DFT results

compound & symmetry & system & method & result \\
\hline
Ga$_{3}$B$_{4}$P$_{7}$ & I$\bar{4}$m2, no. 119 & -3% isotropic strain within the (100) plane & r2SCAN & lowest optical phonon at the zone centre (negative if imaginary) 84.99 cm⁻¹ \\
VWRh$_{6}$ & P4/mmm, no. 123 & - & PET-MAD-S 1.6 (machine-learned potential) & volume 13.8 Å³/atom \\